Compound	Symmetry	Theory	Remark	Highest phonon wavenumber at q = 0 (without LO–TO splitting) [cm^-1]
Co2 Cu1 Ti3	P4/mmm, no. 123	r²SCAN	without LO-TO splitting	293